Simulation summary

Calculations on the reaction Al(CH3CH(CH2)CH3)3* → Al(CH3CH(CH2)CH3)2* + CH3CH(CH2)CH3* on Al/Sc-terminated Al3Sc(111) precovered with 2.5 (Cp) per nm² (2.03 nm² cell) with rev-vdW-DF2 (remark: the surface itself rearranges) yield an Al-C bond length in the transition state (breaking bond) of 2.78 Å, a TS imaginary mode frequency with a frozen slab (absolute value) of 48 1/cm, a q_ads(TS), net Bader charge of -0.81 e and a zero-point energy contribution to the forward activation barrier of 0.02 eV.